DFT results

1. Bi4Hg3Sb2 in No. 2: r²SCAN+rVV10 a* − b* -0.6
2. Ga2TeS2 in Cc, (100) surface: r²SCAN+rVV10 (remark: may be polar) γ_surf 0.45 J/m²